When gaseous SiMe2(NH2)2 (name: diaminodimethylsilane) is calculated with r²SCAN-D4//ωB97X-D3(BJ) (remark: not checked against measurements), the IE_v is 8.55 eV and the adiabatic IP is 8.06 eV.